Computed values

Formula & Symmetry & Theory & Remark & Result \\
\hline
KAlS3 & Cmc21 & DFT-r2SCAN & - & volume 25.3 Å³/atom \\
Sr$_2$Ru$_4$Si$_3$Ge & #38 & DFT-r2SCAN & - & longest distance from Ru to its first shell of neighbours 2.443 Å \\
VCu$_4$ & #12 & DFT-HSE06 & not the ground state & density of states within about 0.4 eV of the Fermi level 0.236 states/eV per atom; largest spin moment on one atom 2.398 μB \\
PdAu$_2$In & #225 & DFT-PBEsol & - & formation energy -0.23 eV/atom \\